DFT results

## pristine GaN(10-10), ordered monolayer of the sulfonic acid C8H18O3S (R-SO3H → RSO3* + H*, R = octyl, H* on a surface anion), 2.43 molecules/nm², 2 per cell
rev-vdW-DF2 results
no. of gauche bonds in tails: 0 per cell
average number of bonds to the surface: 2 per molecule
mean d(O_mol–Ga_surf): 1.99 angstrom

## bare β-Ga2O3(010), ordered monolayer of the alcohol C12H26O (R-OH → RO* + H*, R = dodecyl, H* on a surface anion), 2.91 molecules per nm², 2 per cell
rev-vdW-DF2 results
no. of gauche bonds in tails: 0 per cell
average number of bonds to the surface: 1.5 per molecule
mean d(O_mol–Ga_surf): 1.94 angstrom